{"compound": "Zn2SnO4 (P4122) doped to 1.5×10²¹ cm⁻³ with Ce on the Zn sublattice (6.25% of sites)", "system": "ordered array of neutral impurities, 4 nearest-neighbor O, pure host's r2SCAN lattice, local symmetry 2, spin-orbit coupling neglected", "method": "r²SCAN", "remark": "not checked against measurements", "share of the conduction band edge on Ce [%]": 1.1, "spin splitting of the conduction band edge (minority minus majority) [eV]": 0.009}